[r2SCAN] Hg2GeS4 (#31): mean lattice thermal conductivity with one isotope of each element at 300 K by the Boltzmann equation in r2SCAN = 0.58 W/(m K), share of the heat-carrying phonons' scattering that is by four-phonon collisions at 300 K by the Boltzmann equation in r2SCAN = 25 %
[r2SCAN] CuPS3 (#136): mean lattice thermal conductivity with one isotope of each element at 300 K by the Boltzmann equation in r2SCAN = 3.22 W/(m K), share of the heat-carrying phonons' scattering that is by four-phonon collisions at 300 K by the Boltzmann equation in r2SCAN = 15 %
[r2SCAN] half-Heusler LuNiSb: mean lattice thermal conductivity with one isotope of each element at 300 K by the Boltzmann equation in r2SCAN = 11.50 W/(m K), share of the heat-carrying phonons' scattering that is by four-phonon collisions at 300 K by the Boltzmann equation in r2SCAN = 6 %, rise in the lattice thermal conductivity in r2SCAN at 300 K with one isotope of each element = 2.0 %
[r2SCAN] MgTa2O6 (P42/mnm), temperature: 300: mean lattice thermal conductivity with one isotope of each element at 300 K by the Boltzmann equation in r2SCAN = 6.06 W/(m K), share of the heat-carrying phonons' scattering that is by four-phonon collisions at 300 K by the Boltzmann equation in r2SCAN = 15 %, free path beyond which half of the heat is carried at 300 K by the Boltzmann equation in r2SCAN = 20.3 nm
[r2SCAN] α-PbO2-type tin(IV) oxide: mean lattice thermal conductivity with one isotope of each element at 300 K by the Boltzmann equation in r2SCAN = 28.65 W/(m K), share of the heat-carrying phonons' scattering that is by four-phonon collisions at 300 K by the Boltzmann equation in r2SCAN = 2 %
[r2SCAN] PdPt3S4 (Cmmm), temperature: 300: mean lattice thermal conductivity with one isotope of each element at 300 K by the Boltzmann equation in r2SCAN = 53.92 W/(m K), share of the lattice thermal conductivity that is tunnelling between modes at 300 K by the Boltzmann equation in r2SCAN = 0.0 %, share of the heat-carrying phonons' scattering that is by four-phonon collisions at 300 K by the Boltzmann equation in r2SCAN = 9 %
[r2SCAN] AcCoN3 (#12): mean lattice thermal conductivity with one isotope of each element at 300 K by the Boltzmann equation in r2SCAN = 2.61 W/(m K), share of the heat-carrying phonons' scattering that is by four-phonon collisions at 300 K by the Boltzmann equation in r2SCAN = 19 %, share of the lattice thermal conductivity in r2SCAN at 300 K that is left in grains of 50 nm = 63 %
[r2SCAN] double perovskite La2ZnPtO6: mean lattice thermal conductivity with one isotope of each element at 300 K by the Boltzmann equation in r2SCAN = 4.06 W/(m K), share of the heat-carrying phonons' scattering that is by four-phonon collisions at 300 K by the Boltzmann equation in r2SCAN = 6 %
[r2SCAN] LaSb5O12 (#166): mean lattice thermal conductivity with one isotope of each element at 300 K by the Boltzmann equation in r2SCAN = 5.33 W/(m K), share of the heat-carrying phonons' scattering that is by four-phonon collisions at 300 K by the Boltzmann equation in r2SCAN = 3 %
[r2SCAN] disodium sulfate-V: mean lattice thermal conductivity with one isotope of each element at 300 K by the Boltzmann equation in r2SCAN = 1.84 W/(m K), share of the heat-carrying phonons' scattering that is by four-phonon collisions at 300 K by the Boltzmann equation in r2SCAN = 30 %
[r2SCAN] Na3Ti2O2(PO4)2F (Fmm2): mean lattice thermal conductivity with one isotope of each element at 300 K by the Boltzmann equation in r2SCAN = 2.11 W/(m K), share of the heat-carrying phonons' scattering that is by four-phonon collisions at 300 K by the Boltzmann equation in r2SCAN = 20 %
[r2SCAN] YRhO3 (#62): mean lattice thermal conductivity with one isotope of each element at 300 K by the Boltzmann equation in r2SCAN = 4.94 W/(m K), share of the heat-carrying phonons' scattering that is by four-phonon collisions at 300 K by the Boltzmann equation in r2SCAN = 24 %
[r2SCAN] double perovskite Sr2YSbO6: mean lattice thermal conductivity with one isotope of each element at 300 K by the Boltzmann equation in r2SCAN = 3.39 W/(m K), share of the heat-carrying phonons' scattering that is by four-phonon collisions at 300 K by the Boltzmann equation in r2SCAN = 10 %
[r2SCAN+rVV10] Dy2MgO2Cl4 (R-3m), temperature: 300: mean lattice thermal conductivity with one isotope of each element at 300 K by the Boltzmann equation in r2SCAN = 9.13 W/(m K), share of the heat-carrying phonons' scattering that is by four-phonon collisions at 300 K by the Boltzmann equation in r2SCAN = 7 %, free path beyond which half of the heat is carried at 300 K by the Boltzmann equation in r2SCAN = 34.4 nm
[r2SCAN] RbNaBe2P2 (#164), temperature: 300: mean lattice thermal conductivity with one isotope of each element at 300 K by the Boltzmann equation in r2SCAN = 8.99 W/(m K), share of the heat-carrying phonons' scattering that is by four-phonon collisions at 300 K by the Boltzmann equation in r2SCAN = 14 %, free path beyond which half of the heat is carried at 300 K by the Boltzmann equation in r2SCAN = 13.9 nm
[r2SCAN] K3AuGe4 (Pmmn): mean lattice thermal conductivity with one isotope of each element at 300 K by the Boltzmann equation in r2SCAN = 0.69 W/(m K), share of the heat-carrying phonons' scattering that is by four-phonon collisions at 300 K by the Boltzmann equation in r2SCAN = 17 %
[r2SCAN] Tl2Cu2TiS4 (P42/mcm), temperature: 300: mean lattice thermal conductivity with one isotope of each element at 300 K by the Boltzmann equation in r2SCAN = 0.77 W/(m K), mean width of the phonons, as a share of their frequency, in r2SCAN at 300 K = 6.5 %, share of the lattice thermal conductivity that is tunnelling between modes in r2SCAN at 300 K = 20 %, share of the heat-carrying phonons' scattering that is by four-phonon collisions at 300 K by the Boltzmann equation in r2SCAN = 26 %, free path beyond which half of the heat is carried at 300 K by the Boltzmann equation in r2SCAN = 3.5 nm
[r2SCAN] Mg3Nb6O11 (P-3m1): mean lattice thermal conductivity with one isotope of each element at 300 K by the Boltzmann equation in r2SCAN = 18.36 W/(m K), share of the heat-carrying phonons' scattering that is by four-phonon collisions at 300 K by the Boltzmann equation in r2SCAN = 2 %
[r2SCAN] lanthanum(III) phosphate (#180): mean lattice thermal conductivity with one isotope of each element at 300 K by the Boltzmann equation in r2SCAN = 4.18 W/(m K), share of the heat-carrying phonons' scattering that is by four-phonon collisions at 300 K by the Boltzmann equation in r2SCAN = 10 %
[r2SCAN] Li2CdGeO4 (#31): mean lattice thermal conductivity with one isotope of each element at 300 K by the Boltzmann equation in r2SCAN = 7.23 W/(m K), share of the heat-carrying phonons' scattering that is by four-phonon collisions at 300 K by the Boltzmann equation in r2SCAN = 6 %
[r2SCAN] SrGeOSe2 (#19): mean lattice thermal conductivity with one isotope of each element at 300 K by the Boltzmann equation in r2SCAN = 1.08 W/(m K), share of the heat-carrying phonons' scattering that is by four-phonon collisions at 300 K by the Boltzmann equation in r2SCAN = 8 %
[r2SCAN] Rh2O3 (Pbcn): mean lattice thermal conductivity with one isotope of each element at 300 K by the Boltzmann equation in r2SCAN = 48.73 W/(m K), share of the heat-carrying phonons' scattering that is by four-phonon collisions at 300 K by the Boltzmann equation in r2SCAN = 2 %
[r2SCAN] CaPdF4 (#140): mean lattice thermal conductivity with one isotope of each element at 300 K by the Boltzmann equation in r2SCAN = 6.14 W/(m K), share of the heat-carrying phonons' scattering that is by four-phonon collisions at 300 K by the Boltzmann equation in r2SCAN = 6 %